DFT results

r2SCAN+U predicts that MgFe₂Cr₃O₈ (magnesium iron chromium oxide) (Cm, #8) has an average net Bader charge per Mg atom of 1.75 e, an average net Bader charge per Fe atom of 1.68 e, an average net Bader charge per Cr atom of 1.85 e and an average net Bader charge per O atom of -1.33 e.

GW (G0W0@r2SCAN) gives K₃GeO₃(NH₂) (P1̄, #2) a computed VBM–CBM gap of 6.17 eV.

r2SCAN with spin–orbit coupling gives chalcopyrite CdSnP2 (I-42d) a valence-band ΔSO of 0.078 eV, a valence-band spin splitting Δv of 0.00 meV and a conduction-band spin splitting of 0.00 meV.

r2SCAN meta-GGA predicts that Ti₃GaC (titanium gallium carbide) (Cmcm, #63) has a distance between the nearest titanium and carbon atoms of 2.10 Å and a distance between the nearest titanium and gallium atoms of 2.70 Å.

r2SCAN+U predicts that Rb₃PuF₆ (rubidium plutonium fluoride) (C2, #5) has an average QTAIM atomic volume of Rb of 27.7 Å3, an average QTAIM atomic volume of Pu of 19.6 Å3 and an average QTAIM atomic volume of F of 19.0 Å3.

r2SCAN meta-GGA gives Ni7Ir3 (C2/m) a shear modulus of 108 GPa, a Young's modulus of 282 GPa, a ν of 0.31, a mass density of 13.8 g/cm³, a bulk modulus of elasticity of 247 GPa and a universal elastic anisotropy (AU) of 0.61.

r2SCAN meta-GGA predicts that Ru₆Cu₃Sb₈ (ruthenium copper antimonide) (P3̄m1, #164) has a Sb 5p electron count per atom (filled states) of 3.2 and an occupied Sb 5p band centre relative to EF of -4.01 eV.

r2SCAN+rVV10 gives CaInNpCl₆ (calcium indium neptunium chloride) (P3̄1c, #163) a distance to the convex hull of 85 meV atom⁻¹, a cohesion energy of 4.16 eV atom⁻¹, a mass density of 3.51 g/cm³ and a formation energy E_f calculated with spin–orbit coupling (SOC) of -2.173 eV atom⁻¹.

r2SCAN meta-GGA predicts that NaSr3TaS6 (R-3c) has an electron effective mass mn* (density of states) of 1.4 mₑ, a Nc at 300 K of 4.3e+19 cm⁻³, an energy separation to the next conduction band of 0.00 eV, an effective hole mass of 2.8 mₑ, a hole DOS mass mdh of 7.1 mₑ and an effective DOS Nv (T = 300 K) of 4.7e+20 cm⁻³.

r2SCAN meta-GGA predicts that MgNiGe (magnesium nickel germanide) (Pnma, #62) has a free-carrier plasma frequency of 4.56 eV, a Fermi-surface rms average of vF of 5.55 ×10⁵ m/s, a ρ0λ product of 14.2 ×10⁻¹⁶ Ω m², a smallest principal plasma frequency of 3.40 eV, a ħω_p (max) of 5.57 eV and a ρλ product along the best axis of 9.92 ×10⁻¹⁶ Ω m².

r2SCAN meta-GGA predicts that Zr₃Ni₆Ga₂ intermetallic (Im3̄m, #229) has a Ni quadrupolar coupling constant CQ (absolute value) of 6.87 MHz, a highest ν_NQR(Ni) of 3.45 MHz, an electric field gradient Vzz at Ga of 2.87 ×10²¹ V/m², a quadrupole asymmetry parameter for gallium of 0.00, a Ga quadrupolar coupling constant CQ (absolute value) of 11.9 MHz and a highest ν_NQR(Ga) of 5.93 MHz.

r2SCAN meta-GGA gives VPdPt₂ intermetallic (P4/mmm, #123) an atomic volume of 14.7 Å³ per atom.